First-principles data

formula & symmetry & system & theory & result \\
\hline
Mo2Re2S5TeSe2 & Pm & under uniaxial strain of +1.5% in the [100] direction & rVV10 & density of states within about 0.4 eV of the Fermi level 0.464 states/eV per atom; energy relative to the unstrained cell 1.601 meV/atom; uniaxial stress, positive in tension 1.624 GPa \\
BaYBi & I4/mmm & - & GAM & volume 40 Å³/atom \\
Hg3ZnS3Te & Pm & - & TASK & hole mass (harmonic mean over directions) 0.192 m_e; median energy of the optical transitions 4.524 eV \\
CsGeBiI6 & P-31m & - & MACE-MPA-0 (machine-learned potential) & energy of formation -0.8 eV/atom \\
Ag3TlTiS4 & P-43m & - & PBEsol & bulk modulus 44 GPa \\
MnMo7 & P4/mmm & under biaxial strain of +1.6% in the (100) plane & LDA & net moment 0.1 μB/atom \\
Sc3CoIn & P6_3/mmc & under uniaxial strain of -0.8% in the [1-100] direction & r2SCAN & density of states within about 0.2 eV of the Fermi level 0.874 states/eV per atom; energy relative to the unstrained cell 0.368 meV/atom; uniaxial stress, positive in tension -0.653 GPa \\
wurtzite InP & P63mc & - & LDA & lowest optical phonon at the zone centre (negative if imaginary) 51.69 cm⁻¹ \\
In2Fe2SbTe3 & Imm2 & - & PET-OMat-S (machine-learned potential) & energy of formation 0.1 eV/atom \\
Y4Ag4Se3STe4 & Pm & - & HSE06 & calculated band gap 2.3 eV \\
La5As4Bi & R-3m & - & SevenNet-l3i5 (machine-learned potential) & bulk modulus 61 GPa \\
Li3NbO4 (trilithium niobate) & I-42m & - & MACE-MPA-0+D3(BJ) (machine-learned potential) & energy of formation -2.5 eV/atom \\